DFT results

formula; symmetry; system; theory; result
W₅Mo₃; #155; (101̄0) surface plane, d_slab = 8.2 Å; r2SCAN+SOC; DOS near EF (about ±0.2 eV) 0.858 states/eV per atom
ScZrRuIr; #216; (110) surface plane, d_slab = 11.4 Å; r²SCAN; specific surface energy 2.20 J m⁻²